Simulation summary

## Pca2_1 ZrO2 (110) slab in vacuum (6 cation layers), uncapped clean surfaces, c-axis polar
r2SCAN+rVV10 results
remark: not checked against measurements
average bond length d_avg of surface O coordinated to 2 metal atoms: 2.01 Å
mean QTAIM charge of surface O with 2 nearest-neighbour cations: -1.25 e
average bond length d_avg of surface O coordinated to 3 metal atoms: 2.12 Å
mean QTAIM charge of surface O with 3 nearest-neighbour cations: -1.32 e

## a free-standing (111) film of 5 cation layers cut from non-polar orthorhombic (Pbcn) Hf0.5Zr0.5O2, indexed on a 4.9 × 5.7 × 5.2 Å cell, Hf and Zr in alternate planes, at +1.5% biaxial strain, bare
r2SCAN+rVV10 results
remark: not checked against measurements
mean d(M–O_2c) on the lower-E_vac face: 1.98 Å
mean Bader charge on O atoms coordinated by 2 cations on the lower-vacuum-level face: -1.26 e
mean d(M–O_3c) on the lower-E_vac face: 2.15 Å
mean Bader charge on O atoms coordinated by 3 cations on the lower-vacuum-level face: -1.36 e

## free-standing (111) slab of nonpolar orthorhombic (Pbcn) HfO2 with 5 cation layers, pristine surface, indexed using lattice parameters 4.9, 5.7 and 5.2 Å
r2SCAN+rVV10 results
remark: not checked against measurements
average bond length d_avg of surface O coordinated to 2 metal atoms: 1.98 Å
mean QTAIM charge of surface O with 2 nearest-neighbour cations: -1.26 e
average bond length d_avg of surface O coordinated to 3 metal atoms: 2.12 Å
mean QTAIM charge of surface O with 3 nearest-neighbour cations: -1.35 e

## freestanding (101)-oriented rutile TiO2 (P42/mnm) film 6 cation layers thick, bare surfaces
r2SCAN+rVV10 results
remark: not checked against measurements
average bond length d_avg of surface O coordinated to 2 metal atoms: 1.84 Å
mean QTAIM charge of surface O with 2 nearest-neighbour cations: -1.10 e
average bond length d_avg of surface O coordinated to 3 metal atoms: 2.01 Å
mean QTAIM charge of surface O with 3 nearest-neighbour cations: -1.21 e